DFT results

monoclinic Ga3AlAs4 [No. 8], ε_biax = -1% in the (001) plane by PBEsol -> volume per atom 22.4 Å³/atom